First-principles data

compound & case & functional & remark & average M–NH bond length for surface NH coordinated to 2 cations [Å] & mean Bader charge q_B of surface NH species shared by 2 metal centres [e] & mean bond length of surface oxygen with 3 cation neighbours [Å] & ⟨q_Bader⟩ of surface O_3c [e] \\
\hline
free-standing (-101) slab of monoclinic (P21/c) ZrO2 with 8 cation layers & with 1 NH in place of 1 O per face in a 35 Å² surface unit cell & r2SCAN+rVV10 & not checked against measurements & 2.12 & -1.19 & 2.12 & -1.31 \\